When a largely disordered Ni3Hf/a-HfSiO4 gate stack, with 7 interfacial O atoms per nm² is calculated with r²SCAN (remark: a learned potential made the glass; this method failed its lab check), the effective work function is 4.491 eV.